## Co7Pt [Fm-3m]
OFR2 results
density of states within about 0.4 eV of the Fermi level: 1.075 states/eV per atom
spin polarisation near the Fermi level: -69.99 %
largest spin moment on one atom: 1.786 μB
energy of mixing from Co and Pt in the Fm-3m structure: -3.879 meV/atom

## Ge1 Ni4 Si1 [#99], V_Ni⁰ defect (5-fold site), 24-atom cell
PBEsol results
density of states within about 0.4 eV of the Fermi level: 0.323 states/eV per atom

## tantalum cobalt nickel silicide (TaCoNiSi3) [#160], Au_Co defect, 1 in 4
HSE06 results
remark: doubtful: the average over energy may be far from the value at the Fermi level itself, and can even change the other way
density of states within about 0.4 eV of the Fermi level: 0.195 states/eV per atom

## Ba-In-Sn compound Ba5In2Sn [#69], Zn_Sn defect, 1 in 4
r2SCAN results
density of states within about 0.4 eV of the Fermi level: 1.000 states/eV per atom

## Y-Mn-Co compound YMnCo4 [#216]
PBEsol results
density of states within about 0.4 eV of the Fermi level: 1.083 states/eV per atom
spin polarisation near the Fermi level: -58.43 %
largest spin moment on one atom: 3.697 μB

## Ir-Pt compound Ir7Pt [#225], O_i⁰ defect, 32-atom cell
OFR2 results
density of states within about 0.4 eV of the Fermi level: 1.059 states/eV per atom

## hafnium zirconium titanium silicide (HfZr4TiSi4) [#83], V_Zr⁰ defect, 30-atom cell
r2SCAN results
density of states within about 0.4 eV of the Fermi level: 0.733 states/eV per atom

## Br1 Cl1 O8 Sb4 Yb2 [#139]
r2SCAN results
density of states within about 0.4 eV of the Fermi level: 0.281 states/eV per atom
energy of mixing from YbSb2O4Br and YbSb2O4Cl in the P4/mmm structure: -1.267 meV/atom

## V-Al compound V2Al [#139], neutral vanadium on the aluminum site, 27-atom cell
HSE06 results
density of states within about 0.4 eV of the Fermi level: 0.617 states/eV per atom

## Sr-Cu-Bi compound SrCuBi [#129]
WC results
density of states within about 0.4 eV of the Fermi level: 0.145 states/eV per atom

## C1 Mg2 N1 Ti4 [#164]
r2SCAN results
density of states within about 0.4 eV of the Fermi level: 0.638 states/eV per atom

## C4 Hf6 N1 Zr2 [#12]
HSE06 results
remark: doubtful: the average over energy may be far from the value at the Fermi level itself, and can even change the other way
density of states within about 0.4 eV of the Fermi level: 0.266 states/eV per atom

## titanium tantalum boride (Ti2TaB6) [#162], Ta_Ti⁰ defect, 54-atom cell
r2SCAN results
density of states within about 0.4 eV of the Fermi level: 0.217 states/eV per atom

## Ru-Co-Ni-Al compound Ru2CoNiAl4 [#123], Ir_Ru defect (site 1 of 2), 1 in 8
MS-PBEl results
density of states within about 0.4 eV of the Fermi level: 0.233 states/eV per atom

## Nb-Mo compound Nb4Mo5 [#164], Ta_Nb defect (next to 8 Mo and 6 Nb), 1 in 16
r2SCAN results
density of states within about 0.4 eV of the Fermi level: 0.546 states/eV per atom

## Ru-Rh-Pt compound RuRh4Pt7 [#164]
HISS results
density of states within about 0.4 eV of the Fermi level: 1.003 states/eV per atom